Computed values

## Fe-Co-Sn compound FeCoSn (space group P21/m)
r2SCAN results
density: 7.93 g/cc
cohesive energy per atom: 4.07 eV per atom
N(EF): 0.673 per eV per atom

## Pd15Mn8Ge8H (space group F-43m)
r2SCAN results
cell volume per atom: 14.6 Å^3/atom

## orthorhombic perovskite strontium stannate (space group Pnma)
DD-r2SCANH with spin-orbit coupling results
DD-r²SCANH Eg(min. direct) − Eg(fundamental): 0.04 eV

## Zr2Ta2C3 (zirconium tantalum carbide) (space group R-3m)
r2SCAN results
density: 10.28 g/cc
decomposition energy (negative if stable): 6 meV/atom
cohesive energy per atom: 8.03 eV per atom
N(EF): 0.23 per eV per atom

## Sc2PdGe6 (space group Cmce)
BEEF-vdW results
cell volume per atom: 19.1 Å^3/atom

## RuPSe (space group P21/c)
r2SCAN results
G-modulus: 108 GPa
Young modulus: 265 GPa

## CaSnF6 (calcium tin fluoride) (space group P-31c)
r2SCAN+rVV10, without spin-orbit coupling, over all directions results
me*: 0.72 m0

## MgTa2B6 (magnesium tantalum boride) (space group P6/mmm)
r2SCAN results
net magnetization: 0.00 Bohr magnetons per atom

## Zn12Cd17Rh27V6Ge(001) surface (space group Fmm2)
the study of adsorption in HSE06+D4 (starting from r2SCAN's structures) results
hydrogen adsorption energy E_ads at the HSE06-D4 level: -0.17 eV

## Y6Ni16Si7 (yttrium nickel silicide) (space group Fm-3m)
r2SCAN results
density: 6.93 g/cc
decomposition energy (negative if stable): 29 meV/atom
cohesive energy per atom: 5.21 eV per atom
N(EF): 0.69 per eV per atom

## InTiTaO6 (space group P312), (0001) surface
r2SCAN results
surface energy σ: 1.08 J/m^2

## HfN2 (hafnium dinitride) (space group I4/mcm), (001) slab
r2SCAN results
work function φ: 4.81 eV

## TaZrBaKO6 (space group P4/nmm)
r2SCAN results
net magnetization: 0.00 Bohr magnetons per atom

## TaTiMgLiO6 (space group R3)
HSE06 results
calculated Eg: 5.23 eV

## GaSiAs (space group Pmn21)
r2SCAN results
G-modulus: 54 GPa
Young modulus: 132 GPa

## Hg3Cd4O7HCl (space group P21/c)
HSE06 results
calculated Eg: 2.24 eV

## K2ZnMo2O8 (potassium zinc molybdenum oxide) (space group P-3m1)
r2SCAN results
density: 3.37 g/cc
decomposition energy (negative if stable): 80 meV/atom
cohesive energy per atom: 4.94 eV per atom

## Ni-Zn-Ga compound Ni5Zn3Ga2 (space group R-3m)
r2SCAN results
B0: 173 GPa

## Tl2Si3O7 (space group P-421m)
r2SCAN results
formation energy from the elements: -2.41 eV per atom

## Mg38GeO40 (space group Cmmm)
HSE06 results
formation energy from the elements: -2.75 eV per atom

## CaNi4As2 (space group P42/mnm), interstitial H
r2SCAN results
change in total magnetic moment of the cell on adding one H atom: 0.00 μ_B

## SrLa2Te4 (strontium lanthanum telluride) (space group I-42d)
r2SCAN+rVV10 results
mean surface energy of the equilibrium morphology: 0.66 J/m^2
percentage area of the main crystallographic form in the equilibrium habit: 33 %
equilibrium morphology flatness: 1
elongation of the Wulff polyhedron: 1.03
equilibrium morphology sphericity: 0.97
E_f of a 5 nm nanoparticle: -1.762 eV per atom

## Co24OsPt23 (space group Cm)
r2SCAN results
density: 15.79 g/cc
decomposition energy (negative if stable): 26 meV/atom
cohesive energy per atom: 5.36 eV per atom
N(EF): 0.60 per eV per atom

## MnPd3Te8 (space group C2/m)
r2SCAN+rVV10 results
calculated Eg: 0.00 eV